Calculated properties

InAl2As2Sb [No. 44]
functional: DFT (r2SCAN)
atomic volume: 26.7 A^3/atom

W3V [No. 65]
functional: DFT (r2SCAN)
atomic volume: 15.3 A^3/atom

SnGe5Si2 [Amm2]
functional: DFT (r2SCAN)
atomic volume: 23.5 A^3/atom

LuTiN2 [No. 166]
functional: DFT-PBEsol
atomic volume: 10.9 A^3/atom

HfSn2S4Se2 [Cm]
functional: HSE06+D3(BJ)
atomic volume: 22.7 A^3/atom

YGaAl2N4 [No. 25], under uniaxial strain of +1.2% in the [010] direction
functional: r2SCAN+D3(BJ)-ATM
atomic volume: 12.2 A^3/atom

HfTiNS [No. 164]
functional: r2SCAN+SOC
atomic volume: 13.3 A^3/atom

CdHg4S3Te2 [R3m]
functional: DFT (r2SCAN)
atomic volume: 29.6 A^3/atom

CaCl2-type PtO2, under uniaxial strain of -1.5% in the [001] direction
functional: WC
atomic volume: 10.6 A^3/atom

In3Ga3Sb2As3P [No. 8]
functional: DFT-PBEsol
atomic volume: 26.7 A^3/atom

BeCdHg2Te4 [No. 82]
functional: GAM
atomic volume: 34.6 A^3/atom

Ga2STe2 [Imm2]
functional: PET-OMAD-S (machine-learned potential)
atomic volume: 27.7 A^3/atom